crystal, system, method, remark, isotropic component of the aluminum-27 hyperfine interaction [MHz], axial hyperfine coupling constant b of ²⁷Al with A∥ = a + 2b [MHz]
sapphire (aluminum oxide), "Ge-for-Al substitution next to an interstitial H atom (Ge_Al–H_i), charge +1, spin 1/2, about C1 symmetry, nucleus: Al with 6 O at 1.83 to 1.99 Å, 3.45 Å from the atom with the most spin", r2SCAN on HSE06 geometries, this charge is never the stable one; the isotropic part lacks core polarization, 12.9, 1.37
wurtzite aluminum nitride, "O-for-N substitution next to an Al-site vacancy (O_N–V_Al), charge +1, spin 3/2, about Cs symmetry, nucleus: Al with 4 N at 1.87 to 1.89 Å, 1.89 Å from the atom with the most spin, mean of 2 alike", hybrid DFT (HSE06), a state with opposed spins is lower; the ground state is unsure; the isotropic part lacks core polarization, -9.80, 0.30